DFT results

When a TiTl2F6(11-20) slab (space group P-3m1) (11.8 Å thick film) is calculated with PBEsol+U, the ionization potential is 7.5 eV.
Measurements on TiO2 (anatase, I41/amd) find an ionisation energy of 7.3 eV (valence band maximum relative to vacuum). When a titanium(IV) oxide(10-11) slab (space group P3_221) (3.9 Å thick film) is calculated with HSE06, the ionization potential is 8.5 eV.
When a two-dimensional crystal of HgPbTe2 (space group P3m1) (layer number N = 1) is calculated with rev-vdW-DF2, the ionization potential is 5.4 eV.
We ran HSEsol on the (110) surface of NaAgO (space group F-43m) (6.0 Å film) and found that its ionization potential is 4.5 eV.
When a 3C-carborundum(110) slab (space group F-43m) (hydrogen-terminated film, 4.6 Å thick) is calculated with rSCAN, the ionization potential is 5.5 eV.
When a two-dimensional crystal of platinum disulphide is calculated with HSE06, the ionization potential is 7.0 eV.
We ran LDA on a two-dimensional crystal of Sn2Ge2SSe3 (space group Pm) (layer number N = 1) (remark: doubtful) and found that its ionization potential is 5.1 eV.
We ran HSE06@PBE on a sheet of gamma-InSe (space group R3m) (2 layers) and found that its ionization potential is 6.0 eV.
We ran PBE+D3(BJ) on a two-dimensional crystal of ordered W0.5Mo0.5Te2 (space group Cm) (3L) (remark: doubtful) and found that its ionization potential is 4.7 eV.
When an AlIn2Sb3(100) slab (space group I-4m2) (4.5 Å thick film) is calculated with PBEsol, the ionization potential is 4.9 eV.
When a delafossite copper indium oxide(11-20) slab (10.1 Å thick film) is calculated with PW91, the ionization potential is 4.7 eV.
We ran r2SCAN on a (11-20) thin film of potassium bismuth disulfide (≈10 Å thick, K → Ag substitution at the outermost K sites) and found that its ionization potential is 5.4 eV.
In the lab, InSb (F-43m) shows an ionisation energy of 4.77 eV (photothreshold). When an indium monoantimonide(001) slab (space group Pa-3) (11.9 Å thick film) is calculated with r2SCAN, the ionization potential is 4.6 eV.
When a ZnSn2O3(100) slab (space group C2/m) (13.3 Å thick film) is calculated with LDA, the ionization potential is 4.9 eV.
We ran PBE on a PbSiGe2(100) slab (space group Pmn2_1) (8.4 Å thick film) and found that its ionization potential is 4.6 eV.
When an ordered Mg0.25Cd0.75S(010) slab (space group P2_1/m) (7.6 Å thick film) is calculated with r2SCAN, the ionization potential is 5.4 eV.
When a two-dimensional crystal of MoWS2Se2 (space group Cm) (2L) is calculated with PBE+D3(BJ) (remark: doubtful), the ionization potential is 5.1 eV.
We ran r2SCAN on the (11-20) surface of Ti2Pt2GeSi (space group R3m) (4.2 Å film) and found that its ionization potential is 4.2 eV.
We ran PBEsol on an InNaTe2(101) slab (space group I4/mcm) (5.4 Å thick film) and found that its ionization potential is 4.3 eV.
When a Li2HCl(11-20) slab (space group R-3m) (15.0 Å thick film) is calculated with PBE, the ionization potential is 5.7 eV.
We ran PBE on an ordered Si0.5Sn0.5(10-10) slab (space group P6_3mc) (hydrogen-terminated film, 7.3 Å thick) and found that its ionization potential is 4.6 eV.
When a magnesium metasilicate(11-20) slab (space group R3c) (9.8 Å thick film) is calculated with PBE, the ionization potential is 6.5 eV.
When an ordered PbTe0.5S0.5(110) slab (space group P4/mmm) (9.4 Å thick film) is calculated with r2SCAN, the ionization potential is 4.3 eV.
We ran HSE06@PBE on a two-dimensional crystal of P-aurous bromide (layer number N = 1) and found that its ionization potential is 5.8 eV.
We ran PBEsol on a lithium metahafnate(010) slab (space group C2/c) (8.9 Å thick film) and found that its ionization potential is 5.6 eV.
When a two-dimensional crystal of BiSbSe2Te (space group R3m) (2L) is calculated with PBEsol+D3, the ionization potential is 5.1 eV.
We ran LDA on the (100) surface of Mg3H2Cl4 (space group I4/mmm) (14.6 Å film) and found that its ionization potential is 7.5 eV.
When a two-dimensional crystal of germanium monophosphide (space group C2/m) (layer number N = 1) is calculated with PBE+D3, the ionization potential is 5.9 eV.
When a two-dimensional crystal of Sn2ZrS6 is calculated with r2SCAN, the ionization potential is 7.0 eV.
We ran AM05 on an ordered Ga0.5Al0.5Sb(11-20) slab (space group R3m) (8.7 Å thick film) and found that its ionization potential is 4.7 eV.
When the (001) surface of tetragonal scheelite BiVO4 (space group I41/a) (11.6 Å film) is calculated with PBE, the ionization potential is 7.0 eV.
When a sheet of SnSSe (space group Cm) (1 layer) is calculated with rev-vdW-DF2 (remark: doubtful), the ionization potential is 6.3 eV.